MS-PBEl predicts that a Sn<sub>Mg</sub> center (next to 4 Mg and 4 Zr) in RhZrMg<sub>2</sub> [F-43m] (on 1 of 16 sublattice sites) (remark: doubtful: it includes the strain energy of another functional's geometry) has a substitutional energy of -1.11 eV. DFT-r2SCAN gives Sn<sub>4</sub>MnTe<sub>5</sub> [I4] a lattice parameter along the a axis of 9.903 Å, a c of 6.345 Å, a D<sub>calc</sub> of 6.232 g cm⁻³, a mean nearest-neighbour (NN) spacing of 2.992 Å and an average distance from Te to its 6 nearest neighbors of 3.150 Å. DFT-HSE06 gives a Ti<sub>Zr</sub><sup>×</sup> center in Ti<sub>2</sub>ZrHfAs<sub>2</sub> [I4mm] (30-atom host supercell, chemical potentials taken from the elemental phases) (remark: doubtful: it includes the strain energy of another functional's geometry) a defect formation energy of 0.77 eV. DFT-r2SCAN gives a Ga<sub>Cd</sub> center (site 2 of 2) in ordered Cd<sub>0.4</sub>Zn<sub>0.6</sub>Te [Cm] (on 1 of 6 sublattice sites) a lattice parameter along the a axis of 14.81 Å, a b-axis lattice constant of 4.420 Å, a c of 10.89 Å, an average nearest-neighbor distance at the 4-coordinate dopant site of 2.803 Å and a ΔV/V (per-atom volumes) of 0.043 %. DFT-r2SCAN gives Cd<sub>4</sub>RhY [F-43m] a Poisson's ratio (Voigt–Reuss–Hill average) of 0.289, a longitudinal sound speed in the polycrystalline material of 4.188 km/s, a S-wave velocity of the polycrystalline material of 2.280 km/s and a Debye temperature derived from elastic moduli of 278.0 K. DFT-HSE06 predicts that the (101) surface of Ti4NbGe3 [I4/mcm] (9.0 Å film) has a theoretical bandgap of 0.00 eV. rev-vdW-DF2 gives Cu substituting for Ag (3-fold site) in Ag5Bi2O6 [P-31m] (1 in 15) a DOS within ~0.4 eV of E<sub>F</sub> of 0.333 states/eV per atom, a net spin magnetisation per cell of 0.003 Bohr magnetons and a largest on-site spin moment of 0.001 Bohr magnetons. DFT-HSE06 predicts that a Si<sub>C</sub> center in SrCO<sub>3</sub> [Imm2] (on 1 of 8 sublattice sites) has a theoretical largest energy gap near the Fermi level of 5.258 eV and a theoretical HOMO-LUMO gap of 5.258 eV. PET-OMAD-S (machine-learned potential) gives Ga substituting for Si (site 5 of 5) in Si5GeSn4 [C2] (1 in 15) a substitutional energy of -0.11 eV. r2SCAN+rVV10 predicts that IrAg2CuAl4 [P3m1] has a DOS within ~0.4 eV of E<sub>F</sub> of 0.233 states/eV per atom. DFT-HSE06 predicts that a F<sub>i</sub><sup>×</sup> center in ZnHg<sub>2</sub>Cd<sub>3</sub>Te<sub>6</sub> [P1] (36-atom host supercell, chemical potentials taken from the elemental phases) (remark: doubtful: it includes the strain energy of another functional's geometry) has a defect formation energy of -1.61 eV. DFT-PBEsol predicts that AgBaSi [Immm] has a theoretical bandgap of 0.00 eV.